According to r²SCAN, Y6As2Sb3Bi (C2/m) has a density of states within about 0.4 eV of the Fermi level of 0.114 states/eV per atom.
At the SCAN level, Cr4Fe2AlGa (Pmmn) shows a density of states within about 0.4 eV of the Fermi level of 0.723 states/eV per atom.